First-principles data

Q: What does PET-OMat-S (machine-learned potential) give for CsRhSe$_{2}$ in R-3m?
A: The stiffness matrix element C44 is 21.89 GPa, the Hill-averaged Poisson ratio is 0.286, the longitudinal wave velocity of the polycrystalline aggregate is 3.615 km s⁻¹, the polycrystalline shear wave velocity is 1.980 km s⁻¹ and the Debye temperature from elastic wave velocities is 221.6 K.

Q: What does PET-OMAD-S+D3(BJ) (machine-learned potential) give for KAg$_{2}$InCl$_{6}$ in R-3?
A: The stiffness matrix element C44 is 10.06 GPa, the Hill-averaged Poisson ratio is 0.313, the longitudinal wave velocity of the polycrystalline aggregate is 2.902 km s⁻¹, the polycrystalline shear wave velocity is 1.515 km s⁻¹ and the Debye temperature from elastic wave velocities is 170.1 K.

Q: What does PET-OMAD-S (machine-learned potential) give for In3GaAlSb5 in R3m?
A: The stiffness matrix element C44 is 19.91 GPa, the Hill-averaged Poisson ratio is 0.288, the Vickers hardness H$_{V}$ from an empirical formula is 3.306 GPa, the longitudinal wave velocity of the polycrystalline aggregate is 3.685 km s⁻¹, the polycrystalline shear wave velocity is 2.012 km s⁻¹ and the Debye temperature from elastic wave velocities is 209.9 K.

Q: What does GGA-PBEsol give for aluminum nitride?
A: The stiffness matrix element C44 is 111.7 GPa, the Hill-averaged Poisson ratio is 0.253, the longitudinal wave velocity of the polycrystalline aggregate is 10.54 km s⁻¹, the polycrystalline shear wave velocity is 6.066 km s⁻¹ and the Debye temperature from elastic wave velocities is 917.1 K.
Experimentally, it has a C44 of 118 GPa, a Poisson's ratio of 0.24 (ceramic), a longitudinal speed of sound of 11 km/s, a transverse speed of sound of 6360 m/s and a Debye temperature of 950 K.

Task: estimate the PET-OMat-S (machine-learned potential) result for MgCdHgTe$_{3}$ in P3m1.
Answer: stiffness matrix element C44 11.06 GPa, Hill-averaged Poisson ratio 0.334, longitudinal wave velocity of the polycrystalline aggregate 3.032 km s⁻¹, polycrystalline shear wave velocity 1.513 km s⁻¹ and Debye temperature from elastic wave velocities 153.2 K

Task: estimate the PET-MAD-S 1.6 (machine-learned potential) result for BaGe$_{3}$Si in I4mm (remark: doubtful: it relaxed to a cell whose proportions differ from the given one's by over 8%).
Answer: stiffness matrix element C44 6.35 GPa, Hill-averaged Poisson ratio 0.405, longitudinal wave velocity of the polycrystalline aggregate 3.287 km s⁻¹, polycrystalline shear wave velocity 1.313 km s⁻¹ and Debye temperature from elastic wave velocities 156.0 K

Task: estimate the MACE-MPA-0 (machine-learned potential) result for NiNaCl3 in R-3, #148.
Answer: stiffness matrix element C44 12.08 GPa, Hill-averaged Poisson ratio 0.298, longitudinal wave velocity of the polycrystalline aggregate 4.245 km s⁻¹, polycrystalline shear wave velocity 2.277 km s⁻¹ and Debye temperature from elastic wave velocities 269.9 K

Task: estimate the Stillinger-Weber (force field) result for Cd$_{4}$ZnSSe$_{4}$ in R3m.
Answer: stiffness matrix element C44 27.95 GPa, Hill-averaged Poisson ratio 0.265, longitudinal wave velocity of the polycrystalline aggregate 4.274 km s⁻¹, polycrystalline shear wave velocity 2.417 km s⁻¹ and Debye temperature from elastic wave velocities 270.1 K

Task: estimate the PET-OMat-S (machine-learned potential) result for Mg$_{3}$Cu$_{2}$ZnSi$_{2}$ in P3m1.
Answer: stiffness matrix element C44 23.64 GPa, Hill-averaged Poisson ratio 0.327, longitudinal wave velocity of the polycrystalline aggregate 4.845 km s⁻¹, polycrystalline shear wave velocity 2.456 km s⁻¹ and Debye temperature from elastic wave velocities 321.7 K

Q: What does PET-OMat-S (machine-learned potential) give for ZrRh$_{2}$Li in P4/mmm?
A: The stiffness matrix element C44 is 60.50 GPa, the Hill-averaged Poisson ratio is 0.323, the longitudinal wave velocity of the polycrystalline aggregate is 5.073 km s⁻¹, the polycrystalline shear wave velocity is 2.596 km s⁻¹ and the Debye temperature from elastic wave velocities is 348.8 K.

Q: What does PET-OMat-S (machine-learned potential) give for Ni$_{8}$Sn in I4/mmm?
A: The stiffness matrix element C44 is 95.75 GPa, the Hill-averaged Poisson ratio is 0.332, the longitudinal wave velocity of the polycrystalline aggregate is 5.431 km s⁻¹, the polycrystalline shear wave velocity is 2.721 km s⁻¹ and the Debye temperature from elastic wave velocities is 400.2 K.

Task: estimate the HSE result for ZrRuFeSi in F-43m.
Answer: stiffness matrix element C44 123.4 GPa, Hill-averaged Poisson ratio 0.262, longitudinal wave velocity of the polycrystalline aggregate 6.937 km s⁻¹, polycrystalline shear wave velocity 3.942 km s⁻¹ and Debye temperature from elastic wave velocities 544.5 K

Task: estimate the optPBE-vdW result for Fr$_{2}$K$_{2}$OI$_{2}$ in I4/mmm.
Answer: stiffness matrix element C44 -0.58 GPa

Task: estimate the r²SCAN result for HgBiP in R3m (remark: doubtful: it relaxed to a cell whose proportions differ from the given one's by over 8%).
Answer: stiffness matrix element C44 4.29 GPa, Hill-averaged Poisson ratio 0.320, longitudinal wave velocity of the polycrystalline aggregate 1.892 km s⁻¹, polycrystalline shear wave velocity 0.974 km s⁻¹ and Debye temperature from elastic wave velocities 104.1 K

Task: estimate the PET-MAD-S 1.6 (machine-learned potential) result for BaSc$_{2}$As$_{2}$ in I4/mmm.
Answer: stiffness matrix element C44 13.09 GPa, Hill-averaged Poisson ratio 0.314, longitudinal wave velocity of the polycrystalline aggregate 4.044 km s⁻¹, polycrystalline shear wave velocity 2.106 km s⁻¹ and Debye temperature from elastic wave velocities 234.5 K

Task: estimate the EAM (force field) result for WTi$_{2}$Pt in P4/mmm.
Answer: stiffness matrix element C44 96.69 GPa, Hill-averaged Poisson ratio 0.356, longitudinal wave velocity of the polycrystalline aggregate 4.871 km s⁻¹, polycrystalline shear wave velocity 2.306 km s⁻¹ and Debye temperature from elastic wave velocities 302.5 K

Task: estimate the MACE-MPA-0 (machine-learned potential) result for PbOsF$_{6}$ in R-3.
Answer: stiffness matrix element C44 13.45 GPa, Hill-averaged Poisson ratio 0.197, longitudinal wave velocity of the polycrystalline aggregate 1.947 km s⁻¹, polycrystalline shear wave velocity 1.196 km s⁻¹ and Debye temperature from elastic wave velocities 150.3 K

Task: estimate the MACE-MPA-0 (machine-learned potential) result for Na$_{2}$HgSiS$_{4}$ in I-42m.
Answer: stiffness matrix element C44 5.64 GPa and Hill-averaged Poisson ratio 0.391

Q: What does PET-MAD-S 1.6 (machine-learned potential) give for Sc$_{2}$As in P4/nmm?
A: The stiffness matrix element C44 is 50.61 GPa, the Hill-averaged Poisson ratio is 0.227, the longitudinal wave velocity of the polycrystalline aggregate is 5.634 km s⁻¹, the polycrystalline shear wave velocity is 3.349 km s⁻¹ and the Debye temperature from elastic wave velocities is 406.9 K.

Q: What does PET-OMAD-S (machine-learned potential) give for MgCd$_{3}$Te$_{3}$Se in R3m?
A: The stiffness matrix element C44 is 10.21 GPa, the Hill-averaged Poisson ratio is 0.362, the longitudinal wave velocity of the polycrystalline aggregate is 3.268 km s⁻¹, the polycrystalline shear wave velocity is 1.520 km s⁻¹ and the Debye temperature from elastic wave velocities is 159.9 K.

Q: What does PET-OMat-S+D3(BJ) (machine-learned potential) give for HfZr$_{3}$Cl$_{8}$ in R3m?
A: The stiffness matrix element C44 is 9.35 GPa, the largest normal-mode wavenumber at the simulation cell's Brillouin-zone center is 332.2 cm^-1, the ΔH$_{mix}$ relative to ZrCl$_{2}$ (R3m) and HfCl$_{2}$ (R3m) is 0.275 meV per atom and the Hill-averaged Poisson ratio is 0.228.

Task: estimate the MACE-MPA-0 (machine-learned potential) result for BaCu2P2 in I4/mmm.
Answer: stiffness matrix element C44 30.41 GPa, Hill-averaged Poisson ratio 0.292, longitudinal wave velocity of the polycrystalline aggregate 4.148 km s⁻¹, polycrystalline shear wave velocity 2.248 km s⁻¹ and Debye temperature from elastic wave velocities 276.5 K

Task: estimate the rVV10 result for Sn$_{3}$WS$_{2}$Se$_{3}$ in P3m1.
Answer: stiffness matrix element C44 8.82 GPa and Hill-averaged Poisson ratio 0.300

Q: What does SevenNet-l3i5 (machine-learned potential) give for ZrAuCu4 in P6/mmm?
A: The stiffness matrix element C44 is 22.67 GPa, the Hill-averaged Poisson ratio is 0.375, the longitudinal wave velocity of the polycrystalline aggregate is 4.037 km s⁻¹, the polycrystalline shear wave velocity is 1.807 km s⁻¹ and the Debye temperature from elastic wave velocities is 246.2 K.

Q: What does PET-OMAD-S+D3(BJ) (machine-learned potential) give for RbZnSbCl6 in P312?
A: The stiffness matrix element C44 is 9.28 GPa, the Hill-averaged Poisson ratio is 0.381, the longitudinal wave velocity of the polycrystalline aggregate is 2.767 km s⁻¹, the polycrystalline shear wave velocity is 1.216 km s⁻¹ and the Debye temperature from elastic wave velocities is 133.3 K.

Q: What does PET-OMat-S+D3(BJ) (machine-learned potential) give for BaTiP2S8 in P-3?
A: The stiffness matrix element C44 is 24.89 GPa, the Hill-averaged Poisson ratio is 0.223, the longitudinal wave velocity of the polycrystalline aggregate is 4.728 km s⁻¹, the polycrystalline shear wave velocity is 2.822 km s⁻¹ and the Debye temperature from elastic wave velocities is 337.0 K.

Task: estimate the PET-OMAD-S (machine-learned potential) result for MoV2C2 in R-3m.
Answer: stiffness matrix element C44 101.8 GPa, Hill-averaged Poisson ratio 0.289, longitudinal wave velocity of the polycrystalline aggregate 7.570 km s⁻¹, polycrystalline shear wave velocity 4.123 km s⁻¹ and Debye temperature from elastic wave velocities 625.9 K

Task: estimate the HISS result for Zr$_{2}$Tl in I4/mmm.
Answer: stiffness matrix element C44 102.8 GPa

Task: estimate the PET-MAD-S 1.6 (machine-learned potential) result for Cs$_{2}$CaI$_{2}$Cl$_{2}$ in I4/mmm.
Answer: stiffness matrix element C44 4.55 GPa, largest normal-mode wavenumber at the simulation cell's Brillouin-zone center 246.6 cm^-1, Hill-averaged Poisson ratio 0.300, longitudinal wave velocity of the polycrystalline aggregate 2.562 km s⁻¹, polycrystalline shear wave velocity 1.368 km s⁻¹ and Debye temperature from elastic wave velocities 126.5 K

Q: What does PET-OMAD-S (machine-learned potential) give for Al$_{4}$P$_{2}$AsSb in I-42m?
A: The stiffness matrix element C44 is 46.70 GPa, the Hill-averaged Poisson ratio is 0.277, the Vickers hardness H$_{V}$ from an empirical formula is 5.482 GPa, the longitudinal wave velocity of the polycrystalline aggregate is 5.965 km s⁻¹, the polycrystalline shear wave velocity is 3.311 km s⁻¹ and the Debye temperature from elastic wave velocities is 386.2 K.

Q: What does HSE give for K$_{2}$AgAuTe$_{2}$ in P-6m2?
A: The stiffness matrix element C44 is 9.98 GPa, the Hill-averaged Poisson ratio is 0.264, the longitudinal wave velocity of the polycrystalline aggregate is 2.944 km s⁻¹, the polycrystalline shear wave velocity is 1.666 km s⁻¹ and the Debye temperature from elastic wave velocities is 173.3 K.

Task: estimate the GGA-PBEsol result for Sc3Ga in Pm-3m.
Answer: stiffness matrix element C44 47.84 GPa, direction-averaged Drude plasma frequency 3.584 eV, product of resistivity and electron mean free path, averaged over directions 10.42 10⁻¹⁶ Ω m², Hill-averaged Poisson ratio 0.252, longitudinal wave velocity of the polycrystalline aggregate 5.406 km s⁻¹ and polycrystalline shear wave velocity 3.114 km s⁻¹